Computed values

Task: estimate the HSE06 on r2SCAN geometries result for an In atom (bonded to 5 O; to 6 O without the defect; 2.92 Å from the defect) at interstitial H (charge -1; as H on metal; nearest metals Ga at 1.6 Å, Ga at 2.9 Å, In at 2.9 Å, In at 3.0 Å and Ga at 3.2 Å) in non-crystalline In-Ga oxide of metal composition In:Ga = 3:1 (remark: such values missed their lab check, which had only other elements; a learned potential made the glass; usually not the lowest form at this charge).
Answer: ¹¹⁵In quadrupolar coupling constant C_Q -194 MHz